Task: estimate the r2SCAN result for YScP$_2$ (R$\bar{3}$m).
Answer: mean interband ε2 from 800 to 2500 nm 7.0

Task: estimate the r2SCAN result for Y$_3$NiGa$_3$Sn$_2$ (P$\bar{6}$2m).
Answer: mean interband ε2 from 800 to 2500 nm 23

Q: What does r2SCAN give for SrPtGaAl$_2$ (I4mm)?
A: The mean interband ε2 from 800 to 2500 nm is 28.

Task: estimate the r2SCAN result for NbPd$_2$Au (Pm).
Answer: mean interband ε2 from 800 to 2500 nm 26

Task: estimate the r2SCAN result for Nb3CrGa2C2 (P3m1).
Answer: mean interband ε2 from 800 to 2500 nm 34

Task: estimate the r2SCAN result for Ba$_2$PdSn$_3$ (Fmmm).
Answer: mean interband ε2 from 800 to 2500 nm 18

Q: What does r2SCAN give for Sc$_2$AuSn (I4/mmm)?
A: The mean interband ε2 from 800 to 2500 nm is 23.

Task: estimate the r2SCAN result for WNi$_3$Pd$_2$ (Cmmm).
Answer: mean interband ε2 from 800 to 2500 nm 59

Task: estimate the r2SCAN result for Nb$_4$Ni$_2$In$_5$ (P2/m).
Answer: mean interband ε2 from 800 to 2500 nm 38

Q: What does r2SCAN+rVV10 give for BaZnBi$_2$ (P4/nmm)?
A: The mean interband ε2 from 800 to 2500 nm is 4.6.

Q: What does r2SCAN give for Zr3Rh2PdZn2Al (Amm2)?
A: The mean interband ε2 from 800 to 2500 nm is 39.

Task: estimate the r2SCAN result for YRu$_2$GeP (I4mm).
Answer: mean interband ε2 from 800 to 2500 nm 18

Task: estimate the r2SCAN result for SrRh$_2$SiP (I4mm).
Answer: mean interband ε2 from 800 to 2500 nm 23

Task: estimate the r2SCAN result for Ba$_2$Au$_2$Sn$_3$ (Cmcm).
Answer: mean interband ε2 from 800 to 2500 nm 22

Q: What does r2SCAN give for PtCu$_{15}$Au$_4$ (P4/mmm)?
A: The mean interband ε2 from 800 to 2500 nm is 46.

Q: What does r2SCAN give for CLa2SnY (No. 123)?
A: The mean interband ε2 from 800 to 2500 nm is 18.